crystal; symmetry; case; theory; remark; result
CoIrSiTi; F-43m; (110) face, 4.2 Å thick film; PBEsol; not the ground state; "density of states within about 0.2 eV of the Fermi level 0.860 states/eV per atom; largest spin moment on one atom 0.000 μB"
Au2BaMgZn; I-4m2; (100) face, 8.7 Å thick film; r2SCAN+SOC; doubtful; density of states within about 0.2 eV of the Fermi level 0.527 states/eV per atom
TiCoNi4Al4; Cm; (010) surface, 6.1 Å film; PBEsol; -; density of states within about 0.2 eV of the Fermi level 0.673 states/eV per atom
NbCu2; P6/mmm; (11-20) surface, 10.6 Å film; r2SCAN+D3(BJ)-ATM; -; density of states within about 0.2 eV of the Fermi level 0.732 states/eV per atom
CuO2Br; R-3m; (11-20) surface, 6.3 Å film; r2SCAN; -; "density of states within about 0.2 eV of the Fermi level 0.558 states/eV per atom; spin polarisation near the Fermi level -4.70 %; largest spin moment on one atom 0.664 μB"
UPtGe; Imm2; (100) surface, 8.7 Å film; PBEsol; -; "density of states within about 0.2 eV of the Fermi level 2.132 states/eV per atom; spin polarisation near the Fermi level 70.51 %; largest spin moment on one atom 2.113 μB"
Al4Cr; -; (101) thin film, t_film ≈ 12 Å, surface ∥ parent {215}_tet, In replacing the outermost Al; HSEsol; -; "density of states within about 0.2 eV of the Fermi level 0.336 states/eV per atom; spin polarisation near the Fermi level -25.85 %; largest spin moment on one atom 3.522 μB"
In5N2PAs2; R3m; -; PBEsol; -; density of states within about 0.2 eV of the Fermi level 0.087 states/eV per atom
Ti5Sb3; -; (101) film, about 7 Å thick; mBEEF; -; density of states within about 0.2 eV of the Fermi level 0.950 states/eV per atom
Ag4Cu3; C2/m; (001) surface, 15.1 Å film; vdW-DF-cx; -; density of states within about 0.2 eV of the Fermi level 0.300 states/eV per atom
YHf4Ru5; P4/mmm; (101) surface, 12.7 Å film; r2SCAN; -; density of states within about 0.2 eV of the Fermi level 0.336 states/eV per atom
MnTi2Zr; P4/mmm; (110) face, 8.5 Å thick film; r2SCAN; -; density of states within about 0.2 eV of the Fermi level 1.063 states/eV per atom